Computed values

According to HSE06 on r²SCAN+rVV10 geometries, (Ba, W)-codoped t-ZrO2 (P42/nmc) with dopants on 3.12% and 3.12% of cation sites, respectively (stress-free, one quasi-random Zr30BaWO64 cell) (remark: the same calculation in r2SCAN+rVV10 missed its lab check) has an E − E_Pca2_1 of 9.6 meV per formula unit.
According to DFT-PBEsol, monoclinic (P21/c) ZrO2 with La on 3.12% of the cation sites and V on 3.12% of the cation sites (stress-free, one quasi-random Zr30LaVO64 cell) (remark: not checked against measurements) has an E − E_Pca2_1 of -37.9 meV per formula unit.
At the DFT-PBEsol level, m-HfO2 (P21/c) with 1.56% N and 1.56% H on the anion sublattice (stress-free, Hf32O62NH cell) (remark: not checked against measurements) shows an E − E_Pca2_1 of -67.6 meV per formula unit.
According to DFT-r2SCAN, Tb-substituted m-phase HfO2 (P21/c) with a Tb cation fraction of 18.8% and a compensating O-vacancy fraction of 4.69% (stress-free, one quasi-random Hf26Tb6O61 cell) (remark: not checked against measurements; the polar phase is strongly distorted) has an E − E_Pca2_1 of 14.2 meV per formula unit.
According to DFT-r2SCAN, Sr/Nb co-doped orthorhombic Pbcn Hf0.5Zr0.5O2 with 6.25% Sr and 12.5% Nb on the cation sites (stress-free, one quasi-random Hf13Zr13Nb4Sr2O64 cell) (remark: not checked against measurements) has an E − E_Pca2_1 of 13.8 meV per formula unit.
According to r²SCAN+rVV10, monoclinic P21/c HfO2 co-doped with Sr (3.12%) and W (3.12%) on the cation sublattice (stress-free, one quasi-random Hf30SrWO64 cell) (remark: not checked against measurements) has an E − E_Pca2_1 of -34.6 meV per formula unit.
According to DFT (LDA), monoclinic (P21/c) ZrO2 with Gd on 12.5% of the cation sites and F on 6.25% of the anion sites (stress-free, one quasi-random Zr28Gd4O60F4 cell) (remark: not checked against measurements) has an E − E_Pca2_1 of -26.9 meV per formula unit.
According to DFT-PBEsol, antipolar orthorhombic (Pbca) ZrO2 with S on 3.12% of the anion sites (stress-free, Zr32O62S2 cell) (remark: not checked against measurements) has an E − E_Pca2_1 of -19.1 meV per formula unit.
At the HSE06 on r²SCAN+rVV10 geometries level, antipolar orthorhombic (Pbca) Hf0.75Zr0.25O2 with La on 6.25% of the cation sites and compensating vacancies on 1.56% of the O sites (stress-free, one quasi-random Hf23Zr7La2O63 cell) (remark: not checked against measurements) shows an E − E_Pca2_1 of -4.3 meV per formula unit.
According to DFT-PBEsol, monoclinic (P21/c) ZrO2 with Al on 3.12% of the cation sites and V on 3.12% of the cation sites (stress-free, one quasi-random Zr30AlVO64 cell) (remark: not checked against measurements) has an E − E_Pca2_1 of -51.0 meV per formula unit.
At the HSE06 on r²SCAN+rVV10 geometries level, monoclinic P21/c HfO2 co-doped with Si (3.12%) and Ce (3.12%) on the cation sublattice (stress-free, one quasi-random Hf30SiCeO64 cell) (remark: not checked against measurements) shows an E − E_Pca2_1 of -64.6 meV per formula unit.
According to DFT-r2SCAN, tetragonal (P42/nmc) Hf0.25Zr0.75O2 with Ca on 6.25% of the cation sites and compensating vacancies on 3.12% of the O sites (stress-free, one quasi-random Zr23Hf7Ca2O62 cell) (remark: the same calculation in r2SCAN+rVV10 missed its lab check; the tetragonal cell is distorted, and is tetragonal only on average) has an E − E_Pca2_1 of -21.5 meV per formula unit.
At the HSE06 on r²SCAN+rVV10 geometries level, Al-doped m-ZrO2 (P21/c, 12.5% cation substitution, 3.12% of O sites vacant for charge compensation, dopants filling successive cation planes normal to the polar-phase c axis) (stress-free, Zr28Al4O62 cell) (remark: not checked against measurements; the polar phase is strongly distorted; the monoclinic phase is strongly distorted) shows an E − E_Pca2_1 of -42.3 meV per formula unit.
According to HSE06 on r²SCAN+rVV10 geometries, Si:Hf0.5Zr0.5O2, tetragonal P42/nmc, 6.25% cation-site substitution with 1.56% O-site vacancies that are not charge-compensated (stress-free, one quasi-random Hf15Zr15Si2O63 cell) (remark: the same calculation in r2SCAN+rVV10 missed its lab check; the tetragonal cell is distorted, and is tetragonal only on average) has an E − E_Pca2_1 of -12.5 meV per formula unit.
According to HSE06 on r²SCAN+rVV10 geometries, vacancy-compensated Tm-doped HfO2 in the antipolar Pbca structure, 6.25% Tm on cation sites, 1.56% V_O on O sites (stress-free, one quasi-random Hf30Tm2O63 cell) (remark: not checked against measurements) has an E − E_Pca2_1 of -9.1 meV per formula unit.
At the HSE06 on r²SCAN+rVV10 geometries level, non-polar orthorhombic (Pbcn) HfO2 with Ho on 6.25% of the cation sites and compensating vacancies on 1.56% of the O sites (stress-free, one quasi-random Hf30Ho2O63 cell) (remark: not checked against measurements) shows an E − E_Pca2_1 of 30.3 meV per formula unit.
According to DFT-PBEsol, Pbcn-phase Hf0.75Zr0.25O2 with Ga substituting 12.5% of the cations, compensated by O vacancies at 3.12% of O sites (stress-free, one quasi-random Hf21Zr7Ga4O62 cell) (remark: not checked against measurements) has an E − E_Pca2_1 of 60.8 meV per formula unit.
At the HSE06 on r²SCAN+rVV10 geometries level, Na-substituted m-phase Hf0.5Zr0.5O2 (P21/c) with a Na cation fraction of 6.25% and a compensating O-vacancy fraction of 4.69% (stress-free, one quasi-random Hf15Zr15Na2O61 cell) (remark: not checked against measurements) shows an E − E_Pca2_1 of -67.2 meV per formula unit.
According to DFT (LDA), non-polar orthorhombic (Pbcn) HfO2 with N on 3.12% of the anion sites and H on 3.12% of the anion sites (stress-free, Hf32O60N2H2 cell) (remark: not checked against measurements) has an E − E_Pca2_1 of 152.2 meV per formula unit.
At the r²SCAN+rVV10 level, the antipolar Pbca phase of Hf0.5Zr0.5O2 with 6.25% cation-site Al and 3.12% anion-site H substitution (stress-free, one quasi-random Hf15Zr15Al2O62H2 cell) (remark: not checked against measurements) shows an E − E_Pca2_1 of -2.5 meV per formula unit.
According to r²SCAN+rVV10, Eu-substituted m-phase Hf0.5Zr0.5O2 (P21/c) with a Eu cation fraction of 18.8% and a compensating O-vacancy fraction of 4.69% (stress-free, one quasi-random Hf13Zr13Eu6O61 cell) (remark: not checked against measurements; the polar phase is strongly distorted; a more distorted form of the stress-free polar phase is lower) has an E − E_Pca2_1 of -5.0 meV per formula unit.
According to r²SCAN+rVV10, (Al, P)-codoped t-HfO2 (P42/nmc) with dopants on 3.12% and 3.12% of cation sites, respectively (stress-free, one quasi-random Hf30AlPO64 cell) (remark: this method missed its lab check; a more distorted form of the stress-free polar phase is lower; the tetragonal cell is distorted, and is tetragonal only on average) has an E − E_Pca2_1 of -21.7 meV per formula unit.
At the DFT (LDA) level, the antipolar Pbca phase of ZrO2 with 3.12% cation-site Al and 1.56% anion-site H substitution (stress-free, one quasi-random Zr31AlO63H cell) (remark: not checked against measurements) shows an E − E_Pca2_1 of -6.7 meV per formula unit.
At the HSE06 on r²SCAN+rVV10 geometries level, (Ca, Mo)-codoped t-HfO2 (P42/nmc) with dopants on 3.12% and 3.12% of cation sites, respectively (stress-free, one quasi-random Hf30CaMoO64 cell) (remark: the same calculation in r2SCAN+rVV10 missed its lab check) shows an E − E_Pca2_1 of 36.2 meV per formula unit.
At the HSE06 on r²SCAN+rVV10 geometries level, Sc-substituted m-phase Hf0.75Zr0.25O2 (P21/c) with a Sc cation fraction of 12.5% and a compensating O-vacancy fraction of 3.12% (stress-free, one quasi-random Hf21Zr7Sc4O62 cell) (remark: not checked against measurements) shows an E − E_Pca2_1 of -62.9 meV per formula unit.
According to r²SCAN+rVV10, monoclinic P21/c ZrO2 co-doped with Sr (3.12%) and Nb (6.25%) on the cation sublattice (stress-free, one quasi-random Zr29Nb2SrO64 cell) (remark: not checked against measurements) has an E − E_Pca2_1 of -28.4 meV per formula unit.
According to DFT-PBEsol, antipolar orthorhombic (Pbca) HfO2 with Ba on 3.12% of the cation sites and Nb on 6.25% of the cation sites (stress-free, one quasi-random Hf29Nb2BaO64 cell) (remark: not checked against measurements) has an E − E_Pca2_1 of -17.4 meV per formula unit.
According to HSE06 on r²SCAN+rVV10 geometries, Al/H co-substituted tetragonal ZrO2 of space group P42/nmc, with Al on 6.25% of cation sites and H on 3.12% of anion sites (stress-free, one quasi-random Zr30Al2O62H2 cell) (remark: the same calculation in r2SCAN+rVV10 missed its lab check) has an E − E_Pca2_1 of 0.9 meV per formula unit.
According to DFT-r2SCAN, tetragonal (P42/nmc) ZrO2 doped with Mg on 3.12% of the cation sites, with compensating vacancies on 1.56% and uncompensated vacancies on 1.56% of the O sites (stress-free, one quasi-random Zr31MgO62 cell) (remark: the same calculation in r2SCAN+rVV10 missed its lab check) has an E − E_Pca2_1 of 16.5 meV per formula unit.
According to DFT-r2SCAN, monoclinic P21/c HfO2 co-doped with La (3.12%) and V (3.12%) on the cation sublattice (stress-free, one quasi-random Hf30LaVO64 cell) (remark: not checked against measurements) has an E − E_Pca2_1 of -45.0 meV per formula unit.
At the HSE06 on r²SCAN+rVV10 geometries level, tetragonal P42/nmc Hf0.5Zr0.5O2 with Tm substituting 18.8% of the cation sites and charge-compensating vacancies on 4.69% of the O sites (stress-free, one quasi-random Hf13Zr13Tm6O61 cell) (remark: the same calculation in r2SCAN+rVV10 missed its lab check; the polar phase is strongly distorted; nearer to cubic than to tetragonal) shows an E − E_Pca2_1 of -43.9 meV per formula unit.
At the DFT-r2SCAN level, non-polar orthorhombic (Pbcn) HfO2 with C on 1.56% of the anion sites and compensating vacancies on 1.56% of the O sites (stress-free, Hf32CO62 cell) (remark: not checked against measurements) shows an E − E_Pca2_1 of 49.2 meV per formula unit.